When Sc2NiCu (Amm2, no. 38) is calculated with r²SCAN, the shear modulus is 29 GPa and the Young's modulus is 78 GPa.

When NaAg2Cu2Fe5Se10 (I-4, no. 82) is calculated with r²SCAN, the shear modulus is 14 GPa and the Young's modulus is 40 GPa.